Simulation summary

As3 Ga3 In1 N1 (Pm, #6); HSE06; alloy formation enthalpy from the Pm parent compounds InGa3As4 and InGa3N4 98.96 meV atom⁻¹